DFT results

Zr<sub>6</sub>CN<sub>4</sub>O (C2, #5) was studied in r2SCAN, where its formation energy equals -2.0 eV/atom.

A Rh substitutional on Mg in chalcopyrite MgSiAs<sub>2</sub> (1 in 16) was studied in SCAN+rVV10 (remark: doubtful: it includes the strain energy of another functional's geometry), where its substitution energy equals 2.2 eV.

AlAgSiTe<sub>3</sub>Se (P1, #1) was studied in PBEsol, where its formation energy equals -0.3 eV/atom.

Within r2SCAN+rVV10, CuNiTe (001) (P4/nmm, #129) (11.5 Å film) is found to have a surface energy of 0.7 J/m2.

Within r2SCAN, a neutral O monovacancy (site 3 of 4) in Pb<sub>2</sub>UTeO<sub>8</sub> (P2<sub>1</sub>/c, #14) (24-atom cell) is found to have a net spin moment of the cell of 2 μB and a largest spin moment on one atom of 0.825 μB.

Within r2SCAN, BaBF<sub>5</sub> (100) (Pmn2<sub>1</sub>, #31) (5.0 Å film) is found to have a surface energy of 0.3 J/m2.

Within r2SCAN, Pt<sub>4</sub>NiCo<sub>2</sub>Mn (Fmm2, #42) is found to have a density of 15.34 g/cm³, a mean distance to the nearest neighbour of 2.631 Å, a lattice constant a of 5.434 Å, a lattice constant b of 8.733 Å, a lattice constant c of 9.232 Å and a mean distance from Ni to its 12 nearest neighbours of 2.676 Å.

An Ag substitutional on Mn (next to 4 Co and 4 Mn) in AlCoMn<sub>2</sub> (F-43m, #216) (1 in 16) was studied in r2SCAN+rVV10 (remark: doubtful: the moment doesn't fit the electron count, so bands are partly filled on this k-mesh), where its theoretical gap between filled and empty levels equals 0.000 eV.